[r2SCAN molecular dynamics] GaN(0001), with three Cl for every four top Ga atoms, one impact of a neutral 50 eV Ar atom, incident along the normal, on a line that passes 1.65 Å from Cl 1.8 Å above the top and 1.91 Å from Cl 1.8 Å above the top, slab at 0 K (remark: not checked against measurements; one trajectory, not a mean): polar exit angle θf of scattered Ar, measured from the normal = 20 deg, deflection angle of the reflected Ar from its incoming direction = 160 deg, exit angle of the Cl2 (stretched, or already in pieces) ejected from the front (from the normal) = 26 degrees
[r2SCAN molecular dynamics] F-exchanged β-Si3N4(0001) (6.0 NH2 and 6.0 NH per nm², 4.0 NH2→F exchanges per nm²), one impact of a neutral 25 eV Ar atom, incident along the normal, aimed at a point 0.1 Å from the highest Si atom, on a line that passes 0.54 Å from H 0.8 Å above the top and 0.95 Å from N at the top, slab at 0 K (remark: not checked against measurements; one trajectory, not a mean): polar exit angle θf of scattered Ar, measured from the normal = 28 deg, deflection angle of the reflected Ar from its incoming direction = 152 deg